Calculated properties

monoclinic HfO2 (P21/c), Nb on Hf's site next to interstitial N, charge +1, spin 1/2, about C1 symmetry, nucleus: O with 4 Hf at 2.13 to 2.29 Å, 2.79 Å from the atom with the most spin by HSE06 (remark: this charge is never the stable one) -> net p spin on the atom (in its PAW sphere) 0.009 electrons